Calculated properties

Compound & Space group & Method & Remark & Result & lab value \\
\hline
alpha-Na$_3$SbS$_4$ & - & GGA-PBEsol & the highest of several in any direction & zone-center LO phonon frequency 387 1/cm & - \\
rock-salt KBr & - & HSE06+D3 & - & bulk modulus B 18 GPa & bulk modulus 15 GPa \\
Cr3Ir & Pm-3n & r2SCAN+D4 & - & formation energy per atom -0.04 eV per atom & - \\
spinel HgCr$_2$S$_4$ & - & revPBE & - & average volume per atom 20.2 Å^3/atom & - \\